Calculated properties

Compound  Symmetry  System  Theory  Remark  Result
SnCd3Te4  I-42m, tetragonal  V_Sn^× center, pure-element reservoirs, 32-atom supercell  MACE-MPA-0 (machine-learned potential)  -  defect formation energy 0.2 eV
PtU(001) slab  Cmcm, orthorhombic  t_film = 4.0 Å  DFT-PBEsol  doubtful  largest spin moment on one atom 1.715 μB
Cu2AuPd2  -  thin film exposing the (001) face, film thickness ca. 9 Å, Miller indices {110} in the underlying tetragonal lattice, Pt substitution at the outermost Pd positions  rVV10  -  work function 5.4 eV
CuNiZrSi2  I-4m2, tetragonal  -  r²SCAN+rVV10  -  density of states within about 0.4 eV of the Fermi level 0.284 states/eV per atom
GaFe3  -  thin film exposing the (10-10) face, roughly 13 Å in thickness, outermost Fe sites occupied by Ni  DFT-PBEsol  -  work function 4.8 eV
Zn4Ag(110) slab  I4/m, tetragonal  t_film = 8.7 Å  SevenNet-0 (machine-learned potential)  -  surface energy 0.8 J/m2
TiTaB3  Cmcm  (001) surface, 9.2 Å film  r²SCAN+SOC  doubtful: it includes the strain energy of another functional's geometry  surface energy 3.8 J/m2
PtLaGe2(001) slab  Cmcm, orthorhombic  t_film = 6.6 Å  DFT-PBEsol  -  density of states within about 0.2 eV of the Fermi level 0.848 states/eV per atom
Pb4Se3Te  I4/mmm  -  DFT-r2SCAN  -  lattice constant a 6.281 Å; lattice constant c 12.54 Å
Sn7Cu2Sr3  P2/m, monoclinic  -  optB88-vdW  -  density of states within about 0.4 eV of the Fermi level 0.416 states/eV per atom
AgIn4  I4/mmm  (110) surface, 7.0 Å film  WC  doubtful  density of states within about 0.2 eV of the Fermi level 0.453 states/eV per atom
Cu3Ni4Co  P2/m, monoclinic  Ni_Co^× center, supercell of 32 atoms  DFT-HSE06  -  density of states within about 0.4 eV of the Fermi level 0.257 states/eV per atom; spin polarisation near the Fermi level -20.09 %; net spin moment of the cell 20.04 μB; largest spin moment on one atom 2.160 μB